Computed values

When a (100)-oriented tetragonal Y4AsTe3 surface in #139 (12.0 Å film) is calculated with r2SCAN+SOC (remark: doubtful: it includes the strain energy of another functional's geometry), the γ_surf is 0.4 J/m2.
We ran DFT (r2SCAN) on a (101)-oriented tetragonal RuRh4Al5 surface in #123 (5.8 Å film) and found that its vacuum work function is 4.0 eV.
We ran r2SCAN+SOC on rhombohedral Sc2In2S in #166 and found that its density of states N(E) averaged over approximately EF ± 0.2 eV is 0.604 states/eV per atom.
We ran DFT (r2SCAN) on a (010)-oriented film of Ca2MnO4 (dicalcium manganate) (about 14 Å thick (on the ordered crystal's own axes), with Mg for the outermost Ca) and found that its VBM depth below vacuum is 6.3 eV.
When the (100) surface of ZrPS in P4/nmm (7.1 Å film) is calculated with DFT (PBEsol), the VBM depth below vacuum is 5.0 eV.
When rhombohedral Zr2ZnN in #166 is calculated with DFT (PBEsol), the lowest zone-centre optic mode frequency (negative when imaginary) is 123.5 cm^-1.
We ran PET-OMAD-S (machine-learned potential) on a neutral vacancy on the Mg sublattice (next to 3 Au, 1 Mg and 12 Zn) in monoclinic Mg3AuZn8 in #8 (36-atom cell, from the pure elements) and found that its defect formation enthalpy ΔHf is 1.1 eV.
When orthorhombic NbRhAs2 in #62 is calculated with DFT (r2SCAN), the unit-cell parameter a is 5.704 Å, the length of lattice vector b is 3.560 Å and the unit cell dimension c is 12.85 Å.
We ran vdW-DF2 on tetragonal LaNiGeN in #129 and found that its density of states N(E) averaged over approximately EF ± 0.4 eV is 0.461 states/eV per atom.
When a Rh substitutional on Co in XA-type Mn2CoGa (1 in 8) is calculated with DFT (PBEsol) (remark: doubtful), the unit-cell parameter a is 5.690 Å, the doped-site bond distance d_avg, averaged over the 8 nearest neighbours is 2.521 Å and the volume change per atom is 1.415 %.
We ran DFT (PBEsol) on the (100) surface of SnHg3Se4 in I-42m (15.7 Å film) and found that its γ_surf is 0.3 J/m2.
When a nanosheet of trigonal La2PbI2 in #164 (2 layers) is calculated with rVV10 (remark: doubtful: the gap is so narrow that the bands may be inverted), the harmonic average of the effective mass of holes over crystal directions is 0.485 m_0.